Computed values

With TASK, we obtain for V_O–H complex near the a-Al2O3/a-SiO2 interface (depth in a-Al2O3 = 2.1 Å, relative to interface 1) (remark: one site in one model; the passivant doesn't stay bonded at the defect; an unsure charge correction; its depth differs with its charge; the same calculation in HSE06 missed its lab check) an Et − Ev (+3/+1), a-Al2O3 of 1.36 eV.

With r²SCAN-D4//ωB97X-D3(BJ), we obtain for the gas-phase ion-pair formation e⁻ + As(iPr)3 → As(iPr)2⁻ + iPr⁺ + e⁻ (remark: not checked against measurements) a thermochemical threshold at 0 K of 8.68 eV.